ωB97M-V//r2SCAN+rVV10 run on Si0.5Ge0.5(100)-(2×1):H surface (one H per dimer atom), reaction Si-H* + SiH(NMe2)3 → Si-SiH(NMe2)2* + HNMe2 (ligand exchange on a hydrogen-ended surface), 1.22 nm² simulation cell (remark: not checked against measurements; one random arrangement of the alloy) finished: Ea from the adsorbed state = 1.28 eV, apparent activation energy (TS relative to the separated reactants) = 0.57 eV, energy barrier of the reverse surface reaction, from adsorbed products = 0.36 eV